According to PET-OMat-S (machine-learned potential), the neutral point defect Y_Ca (site 1 of 2) in Ca2Se4SrY (P2/m, no. 10) (32-atom supercell, referenced to the pure elements) has a defect formation energy of 0.67 eV.
According to DFT-PBEsol, the neutral point defect Va_Si in CuLa2Si (R3m, no. 160) (32-atom supercell, referenced to the pure elements) has a defect formation energy of 2.69 eV.
At the DFT (LDA) level, the neutral point defect Va_Ga (site 1 of 3) in AlGa3P2Sb2 (Pm, no. 6) (32-atom supercell, referenced to the pure elements) (remark: doubtful: it includes the strain energy of another functional's geometry) shows a defect formation energy of 2.17 eV.
At the DFT-r2SCAN level, a neutral Sb vacancy in Pd5Cu2Sb (C2/m) (32-atom cell, from the pure elements) shows a defect formation energy of 2.71 eV.
At the DFT-r2SCAN level, the neutral point defect Ge_In in BaGeIn (P3m1, no. 156) (27-atom supercell, referenced to the pure elements) shows a defect formation energy of 0.26 eV.
According to DFT-r2SCAN, a neutral H interstitial in ScGaAlN3 (Cmc21) (24-atom cell, from the pure elements) has a defect formation energy of 1.97 eV.
According to PET-OMat-S (machine-learned potential), the neutral point defect Va_Ga (site 4 of 4) in AsGa2In2P3 (P1, no. 1) (32-atom supercell, referenced to the pure elements) has a defect formation energy of 3.51 eV.
According to SevenNet-l3i5 (machine-learned potential), a neutral Mn vacancy in Nb2CrMn (Fm-3m) (32-atom cell, from the pure elements) has a defect formation energy of 1.46 eV.
According to DFT-r2SCAN, a neutral Pb vacancy in PbCd2STe2 (P3m1) (24-atom cell, from the pure elements) has a defect formation energy of 2.23 eV.
At the optB88-vdW level, the neutral point defect Va_Mo in Al3MoRu4 (P4/mmm, no. 123) (32-atom supercell, referenced to the pure elements) (remark: doubtful: it includes the strain energy of another functional's geometry) shows a defect formation energy of 3.27 eV.
According to revTPSS, the neutral point defect Va_Sn in CaIrSn (P31m, no. 157) (27-atom supercell, referenced to the pure elements) (remark: doubtful: it includes the strain energy of another functional's geometry) has a defect formation energy of 2.98 eV.
According to DFT-r2SCAN, the neutral point defect Sc_i in IO6PbSc (P312, no. 149) (27-atom supercell, referenced to the pure elements) has a defect formation energy of -5.22 eV.
According to DFT-HSE06, the neutral point defect Va_O (site 3 of 5) in BaO8Si2U (Cmcm, no. 63) (24-atom supercell, referenced to the pure elements) (remark: doubtful: it includes the strain energy of another functional's geometry) has a defect formation energy of 3.45 eV.
At the SOGGA11 level, the neutral point defect Cu_La in Cu2GaLaSn (P4/nmm, no. 129) (30-atom supercell, referenced to the pure elements) (remark: doubtful: it includes the strain energy of another functional's geometry) shows a defect formation energy of 3.49 eV.
At the DFT-HSE06 level, the neutral point defect Va_Hf in Hf2Pt9Ta (P4/mmm, no. 123) (24-atom supercell, referenced to the pure elements) (remark: doubtful: it includes the strain energy of another functional's geometry) shows a defect formation energy of 3.45 eV.
According to DFT-r2SCAN, a neutral Hg vacancy (site 2 of 3) in Hg3Zn2SeTe4 (Imm2) (30-atom cell, from the pure elements) has a defect formation energy of 1.71 eV.
According to DFT-PBEsol, the neutral point defect Va_Se (site 1 of 4) in Mg2Pb5Se7 (P-1, no. 2) (28-atom supercell, referenced to the pure elements) has a defect formation energy of 2.41 eV.
At the DFT-PBEsol level, the neutral point defect Va_Mo (site 1 of 2) in C4MoSiTi2 (P3m1, no. 156) (48-atom supercell, referenced to the pure elements) shows a defect formation energy of 2.67 eV.
At the DFT-PBEsol level, the neutral point defect Va_Cd (site 3 of 6) in Cd6S5Se (Cm, no. 8) (36-atom supercell, referenced to the pure elements) (remark: doubtful) shows a defect formation energy of 3.83 eV.
According to DFT (LDA), the neutral point defect F_i in CdF6Zr (Fm-3m, no. 225) (32-atom supercell, referenced to the pure elements) (remark: doubtful: it includes the strain energy of another functional's geometry) has a defect formation energy of 1.22 eV.
At the MACE-MPA-0 (machine-learned potential) level, the neutral point defect Va_Li (next to 5 Li, 4 N and 1 V) in α-Li7N4V (48-atom supercell, referenced to the pure elements) shows a defect formation energy of 1.12 eV.
According to DFT-HSE06, the neutral point defect B_As in AsB3NP (Cm, no. 8) (24-atom supercell, referenced to the pure elements) (remark: doubtful: it includes the strain energy of another functional's geometry) has a defect formation energy of 0.89 eV.
At the vdW-DF2 level, a neutral Pd interstitial in Ba6PdAg5 (C2/m) (36-atom cell, from the pure elements) (remark: doubtful: it includes the strain energy of another functional's geometry) shows a defect formation energy of 0.52 eV.
According to PET-OMat-S (machine-learned potential), a neutral Hf-on-Ti antisite (site 1 of 2) in HfTi2GeO8 (Pm) (24-atom cell, from the pure elements) has a defect formation energy of -1.21 eV.
According to PET-OMat-S (machine-learned potential), the neutral point defect Va_Au (next to 6 Au and 8 Sc) in Au3GeSc4 (R-3m, no. 166) (32-atom supercell, referenced to the pure elements) has a defect formation energy of 2.09 eV.
At the DFT-HSE06 level, the neutral point defect Va_Hf (next to 3 Ge and 10 Hf) in GeHf3 (P1, no. 1) (32-atom supercell, Hf-rich conditions) (remark: doubtful: it includes the strain energy of another functional's geometry) shows a defect formation energy of 3.26 eV.
According to DFT-PBEsol, the neutral point defect Pb_Po in rock salt PbPo (32-atom supercell, Po-rich conditions) (remark: doubtful) has a defect formation energy of 1.87 eV.
At the PET-OMat-S (machine-learned potential) level, the neutral point defect C_i in Cu8Pt2Rh (C2/m, no. 12) (33-atom supercell, referenced to the pure elements) shows a defect formation energy of 1.69 eV.
According to DFT-r2SCAN, the neutral point defect Va_O (site 3 of 3) in CO5Sc5 (C2/m, no. 12) (33-atom supercell, referenced to the pure elements) has a defect formation energy of 7.07 eV.
At the DFT-r2SCAN level, the neutral point defect C_Si (site 2 of 2) in C4MoSi2Ti (P3m1, no. 156) (32-atom supercell, referenced to the pure elements) shows a defect formation energy of 4.46 eV.
According to DFT-PBEsol, the neutral point defect Pd_i in AlCa2Ge3Pd4 (P-4m2, no. 115) (30-atom supercell, referenced to the pure elements) has a defect formation energy of 0.84 eV.
At the DFT-r2SCAN level, a neutral O vacancy (next to 2 Ti and 1 Zr) in ZrTi2GeO8 (C222) (72-atom cell, from the pure elements) shows a defect formation energy of 5.77 eV.